m-ZrO2(-111) fluorinated to 18.0 F per nm², ligand transfer F* + SnCl4 → Cl* + SnFCl3, which hands Cl to a top Zr atom (originally bonded to 5 F and 3 O), surface area of 1.33 nm² per cell by HSE06-D3(BJ)//r2SCAN+rVV10 (remark: not checked against measurements; the ligand ends on another atom; the starting site has a lower form; the surface is metastable, as it has a lower form) -> E(separated products) − E(most strongly bound state found) 1.40 eV
*AlHCl → *AlH + *Cl on the Al/Ru-terminated RuAl(110) facet by optB88-vdW//rev-vdW-DF2 (remark: this method puts whole depositions too far uphill) -> reaction energy at infinite separation of the adsorbed species 0.69 eV
elementary step CH3OH* → CH2OH* + H* on PF3-covered Ru(0001) with 2.9 preadsorbed PF3 per nm², in-plane cell area 1.02 nm² by optB88-vdW//rev-vdW-DF2 (remark: not checked against measurements) -> reaction energy at infinite separation of the adsorbed species 0.04 eV
conversion of the ring species cyclo[CH2CH2CH2CH2CHCH]* to cyclo[CH2CH2CH2CHCHCH]* with release of H* onto Si/Ti-terminated Ti5Si3(0001) by rev-vdW-DF2 (remark: not checked against measurements; the program warned about an electronic state) -> reaction energy at infinite separation of the adsorbed species -0.89 eV
*CH3CH2NH2 → *CH2CH2NH2 + *H on the Co/Si-terminated CoSi2(110) facet by RPBE//rev-vdW-DF2 (remark: not checked against measurements) -> reaction energy at infinite separation of the adsorbed species 0.24 eV
Ge(111) with one H bonded to every outermost Ge atom, etch step (*Ge)GeCl3 + Cl(g) → *Ge• + GeCl4(g) (Cl• breaking the last Ge-Ge back bond), surface area of 1.25 nm² per cell by HSE06-D3(BJ)//r2SCAN+rVV10 (remark: not checked against measurements; without the halogen atom's spin-orbit coupling) -> energy of reaction at the most favorable site found, from isolated reactants to desorbed products -0.74 eV
transfer of a CH3CH(CH2)CH3 ligand from adsorbed Al(CH3CH(CH2)CH3)2(Cp) to the Al-terminated Ni2Al3(10-11) surface, leaving Al(CH3CH(CH2)CH3)(Cp)* by optB88-vdW//rev-vdW-DF2 (remark: this method puts whole depositions too far uphill; an adsorbate's ring lies on the surface, and has nearly left its metal) -> reaction energy at infinite separation of the adsorbed species -0.30 eV
reaction H2* + I* → HI* + H* on Sc/Si-terminated ScSi(010) (axes c < a < b) by optB88-vdW//rev-vdW-DF2 (remark: not checked against measurements) -> reaction energy at infinite separation of the adsorbed species 1.91 eV
elementary step Ni(CH2CHCH2)* + * → Ni(CH2CHCH)* + H* on Ni(111) by r2SCAN+rVV10//rev-vdW-DF2 (remark: this method puts whole depositions too far uphill) -> reaction energy at infinite separation of the adsorbed species -0.18 eV
clean GaP(110), etch step (*P)2(*PH)GaF → the surface without it + GaF(g) (GaF leaving; once the site has reacted with 1 HF), surface area of 1.25 nm² per cell by RPBE//r2SCAN+rVV10 (remark: not checked against measurements; it's only for a move to another site) -> reaction energy excluding product desorption 1.43 eV
CoH(PF3)4* → CoH(PF3)3* + PF3* on Co(0001) by r2SCAN+rVV10//rev-vdW-DF2 (remark: this method puts whole depositions too far uphill) -> reaction energy at infinite separation of the adsorbed species -2.35 eV
reaction Hf(MeCp)2N* → Hf(MeCp)2* + N* on Hf/N-terminated HfN(100) by RPBE//rev-vdW-DF2 (remark: this method puts whole depositions too far uphill; an adsorbate's ring lies on the surface, and has nearly left its metal) -> reaction energy at infinite separation of the adsorbed species 2.02 eV